rev-vdW-DF2 predicts that F* on Co/Si-terminated CoSi2(110) (F coverage 1.2 atoms/nm², lowest-energy site) has a lowest of the three vibrational frequencies of F (host atoms fixed) of 100 cm-1, a F vibrational frequency (second highest of three modes, frozen lattice) of 120 cm-1 and a highest of the three vibrational frequencies of F (host atoms fixed) of 561 cm-1.
r2SCAN meta-GGA predicts that layered hexagonal Al0.75Sc0.25N co-doped with 2.08 cat% Mg and 2.08 cat% Hf, held flat (zero stress, one Al34Sc12HfMgN48 special quasirandom structure (SQS)) (remark: not checked against measurements) has an energy above the wurtzite phase of 112.6 meV per formula unit.
DD-PBE0 on HSE06 geometries predicts that the Sr-Ta pair (Sr_Zr–Ta_Zr) in monoclinic ZrO2 (space group P2_1/c) (charge -2, spin 1/2, about C1 symmetry, nucleus: Zr with 7 O at 2.06 to 2.27 Å, 3.42 Å from the atom with the most spin) (remark: hardly checked against measurements for such a metal; the isotropic part is numerically unsure by about 3 MHz; the isotropic part lacks core polarization) has an isotropic component of the ⁹¹Zr hyperfine tensor of -11.4 MHz.
HSE06-D3(BJ)//r²SCAN+rVV10 predicts that the etch step (*Ge)2(*SiF)GeF + F2(g) → (*Ge)(*SiF)GeF2 + *GeF (F2 breaking the Ge-Ge back bond) on Si0.5Ge0.5(100)(2×1) with one F per dimer atom (lateral cell area of 1.22 nm²) (remark: not checked against measurements; one random arrangement of the alloy) has an adsorption energy of the reactant in the initial state, negative when bound of -0.04 eV.
r2SCAN meta-GGA gives a freestanding 0.64 nm thick membrane with (110) surface orientation, made of HfN (space group Fm-3m) (4-layer slab) (remark: magnetic here, unlike the bulk, perhaps spuriously; functionals differ widely on its moments) a density of states at the Fermi level of 0.327 states/(eV atom).
PW6B95-D3(BJ)//ωB97X-D3(BJ) gives gas-phase ligand exchange between SiCl2(CH2CH3)2 and Zn(C2H5)2 to form SiCl(CH2CH3)3 and Zn(C2H5)Cl (remark: not checked against measurements) a singlet TS enthalpy relative to isolated reactants (T = 298 K) of 101.9 kJ mol⁻¹.
r²SCAN+rVV10 predicts that co-substituted antipolar Pbca-ZrO2 with Y at a cation fraction of 3.12% and H at an anion fraction of 1.56% (zero stress, one Zr31YO63H special quasirandom structure (SQS)) has an effective coordination number of yttrium of 6.9, an average bond length of Y of 2.253 Å, an effective coordination number of zirconium of 6.8, an average bond length of Zr of 2.149 Å, an effective coordination number of oxygen of 3.4 and an average bond length of O of 2.149 Å.
HSE06 ΔSCF on r²SCAN+rVV10 geometries gives a surface F atom (bonded to Hf of the adsorbate; accepting 2 H bonds from N; 0.7 Å above the adsorbate-free surface's top heavy atom) beside reacted HfCp2Me2 (split into C11H13FHf (with F from the slab, with no bond to the surface) and CH3 (on Si)) on β-Si3N4(0001) slab with 6.0 F and 6.0 NH per nm² on its surface (coverage = 0.67/nm2) (remark: its lab check passed, but had no case like this; other products may be lower) a F 1s BE (vs. E_vac of the adsorbate-free surface, one-point calibration to experiment) of 689.66 eV.
r2SCAN meta-GGA predicts that an O atom (bonded to 4 In; 3.26 Å from the defect) at an O vacancy (charge +2; the missing O was bonded to 3 In; nearest metals In at 2.3 Å, In at 2.3 Å, In at 2.6 Å, In at 3.0 Å and In at 3.5 Å) in In2O3 in the amorphous phase (remark: not checked against measurements; a learned potential made the glass; includes a lasting rearrangement of the glass; without the cell's charged background, about 0.2 eV higher per unit of positive charge; with the core hole its sign may differ) has an initial-state O 1s core-level shift (CLS) from the mean O binding energy in the defect-free film of 0.04 eV and an initial-state O 1s core-level shift (CLS) from the same atom's binding energy in the pristine structure of 0.20 eV.
HSE06 ΔSCF on r²SCAN+rVV10 geometries gives a surface O atom (bonded to Si, and to Sb of the adsorbate; 0.4 Å below the adsorbate-free surface's top heavy atom) beside the adsorbed product of the step O-Sb(OEt)2* + Sb(SiMe3)3 → O-Sb(OEt)(Sb(SiMe3)2)* + SiMe3(OEt) (earlier: Sb(OEt)3 binds at O-H and loses OEt as EtOH) on hydroxylated α-cristobalite SiO2(101) (single silanols, 4.9 OH/nm²) (coverage = 0.61/nm2) (remark: its lab check passed, but had no case like this; the product may have lower forms; less sure, as electrons probably drifted into a level that the hole pulls down) an O 1s BE (vs. E_vac of the adsorbate-free surface, one-point calibration to experiment) of 536.65 eV and a ΔEB(O 1s) relative to the substrate line of -1.30 eV.
optB86b-vdW on r²SCAN geometries predicts that La on Mo's site in MoSi2 (space group I4/mmm) (rich limits set by the pure elements or spontaneous vacancies, ignoring other compounds) (remark: not checked against measurements; may not be converged with the cell's size) has a La impurity formation energy in the Mo-rich limit, referenced to bulk La of 6.27 eV and a La impurity formation energy in the Si-rich limit, referenced to bulk La of 4.89 eV.
r2SCAN meta-GGA predicts that Si3Ge (P-4m2) doped with titanium to 7.5×10²⁰ cm⁻³ (2.08% of the silicon sites) (ordered alloy, periodic array of neutral dopants, site beside 2 Si and 2 Ge, at the undoped r2SCAN lattice) (remark: not checked against measurements) has an average linear lattice expansion if the cell were free to relax of 0.228 %, a lattice strain Δc/c₀ at zero stress of 0.258 %, a relative change in lattice parameter perpendicular to c at zero stress of 0.212 %, a linear lattice dilation per unit dopant density of 3.02 Å3 and a computed strain-only band gap change ΔEg on doping of 0.013 eV.
rev-vdW-DF2//r²SCAN+rVV10 gives the removal of one surface atom as GeCl2(g) on monolayer H-terminated Ge(110) (one H per top Ge atom) after adsorbing 2.9 HCl molecules per nm² (lateral cell area of 1.36 nm²) (remark: not checked against measurements; a rebuilt layer, which a real surface needn't reach; an upper bound) a ΔE_rem (minimum over sites found, any ligands supplied by the surface) of 0.83 eV.
HISS predicts that the N interstitial in HfZrO4 (space group Pc) (total magnetic moment 0 μB for q = +5 and 1 μB for q = +4, metastable configuration at q = +4) (remark: one charge is never the lowest (negative U); an unsure charge correction; a lower structure may be missing; this method missed its lab check) has a transition level (5+/4+) above Ev of 1.46 eV and a transition level (5+/4+) below Ec of 5.03 eV.
r²SCAN+rVV10 predicts that a short-circuited Mo(110)/wurtzite Al0.67Sc0.33N(0001)/Mo(110) capacitor (8 cation planes thick, ordered alloy with zigzag chains of the rarer cation, bcc Mo strained to fit the film, single domain, with In in place of all the outermost cations at its top interface, polarized away from the top interface, planes counted from the interface that the polarization points away from) (remark: not checked against measurements; an interface reacted) has an out-of-plane component of the cation–anion relative polar displacement for cation layer 1 of 2.23 Å, an out-of-plane component of the cation–anion relative polar displacement for cation layer 2 of 0.48 Å, an out-of-plane component of the cation–anion relative polar displacement for cation layer 3 of 0.49 Å, an out-of-plane component of the cation–anion relative polar displacement for cation layer 4 of 0.50 Å, an out-of-plane component of the cation–anion relative polar displacement for cation layer 5 of 0.50 Å and an out-of-plane component of the cation–anion relative polar displacement for cation layer 6 of 0.50 Å.
CCSD(T)//ωB97X-D3(BJ) gives the gas-phase dissociative ionization e⁻ + GaMe(OSiMe3) → Ga(OSiMe3)⁺ + CH3 + 2 e⁻ (remark: not checked against measurements) a thermodynamic energy threshold E_thr at 0 K of 9.69 eV.
RPBE predicts that Cl at the Σ11 (113)[1-10] symmetric tilt grain boundary in fcc Ag (one solute atom per 0.70 nm²) (remark: the same calculation in r2SCAN missed its lab check) has a segregation energy at the preferred site with respect to the substitutional position in bulk Ag (negative = exothermic) of -0.19 eV.
r²SCAN with a full core hole gives an O atom (neighbours Zn at 1.91 Å (which has 4 O), Zn at 1.98 Å (4 O), In at 2.20 Å (5 O), In at 2.39 Å (6 O); 2.67 Å from the defect) at an O vacancy (charge +2; the missing O was bonded to 3 In and 1 Zn; nearest metals In at 2.2 Å, In at 2.6 Å, Zn at 2.7 Å, In at 2.7 Å and In at 3.3 Å) in amorphous phase of In-Ga-Zn-O with 2:1:1 cation stoichiometry (remark: such values missed their lab check; a learned potential made the glass; includes a lasting rearrangement of the glass) an O K-edge absorption onset shift relative to the same atom without the defect of 0.02 eV and a centre-of-gravity shift of the O K-edge absorption spectrum with respect to the same atom in the defect-free cell of -0.28 eV.
rev-vdW-DF2 gives AlH3(N(CH3)3) adsorbed on Al/Sc-terminated Al3Sc(111) precovered with 5.2 I per nm² (simulation cell of 1.16 nm² in the surface plane) (remark: the layer rearranges into a higher form than its reference, and a lower one may exist) a d_min(Al–Sc), adsorbate Al to surface Sc of 2.73 Å, a shortest Al_ads–Al_surf distance of 3.08 Å, a d_min(H–Sc), adsorbate H to surface Sc of 2.01 Å, an Al-N bond length of the adsorbed species of 2.06 Å, a d_max(C-N) within the adsorbate of 1.49 Å and a d_max(Al-H) within the adsorbate of 1.74 Å.
r²SCAN with semicore states gives an O atom (bonded to 1 In, 1 Ga and 1 Zn at 1.87 to 2.09 Å) in amorphous In-Ga-Zn oxide (In:Ga:Zn = 3:2:1) (defect-free, quenched sample 6) (remark: such values missed their lab check; a learned potential made the glass) a ¹⁷O C_Q of 6.15 MHz.
rev-vdW-DF2//r²SCAN+rVV10 gives the reaction Zr(HCOO)3* + F* → ZrF(HCOO)3(g) at the added Zr atom (originally bonded to 6 F) on β-ZrF4(100) + 1 ZrF4 unit (lateral cell area of 1.54 nm²) (remark: not checked against measurements) a desorption energy of the etching product of 2.77 eV.
HISS gives C on Si's site near the interface of nitrided SiO2 on 4H-SiC(11-20) (2.3 Å into the 4H-SiC from interface 1, at a site bonded to 3 C + 1 N) (remark: one site in one model; shallow levels aren't counted) an equilibrium charge state for EF = E_VBM of 4H-SiC of 1 e and a stable charge state for EF at the 4H-SiC conduction band minimum of 0.00 e.
r²SCAN on r²SCAN+rVV10 geometries gives an O atom (in C5H7O2; bonded to C, and to 2 La of the surface) of reacted acetylacetone (enol) (split into C5H7O2 (on La) and H (on O)) on hydroxylated hexagonal La2O3(0001) surface at a coverage of 10.0 OH nm⁻² (coverage = 0.83/nm2) (remark: one of several forms of this termination; the surface is metastable, as it has a lower form; other products may be lower; a little less sure, as it converged slowly) a Q_Bader of O (final state, incl. core-hole charge) of -0.75 e and an increase in the adsorbate's Bader electron population with the core hole (an overestimate of the charge transfer) of 0.15.
r2SCAN meta-GGA predicts that the La-vacancy pair (La_Hf–V_O) in o-HfO2 (space group Pca2_1) (global-minimum configuration found for each charge state) (remark: the supercell may bias an open shell's anisotropy; not checked against measurements) has a slope of the defect formation energy versus biaxial strain in the (001) plane (tensile positive) for charge state 0 of -150 meV/% and a strain derivative of the defect formation energy under uniaxial tension along [100], charge state 0 of -52 meV/%.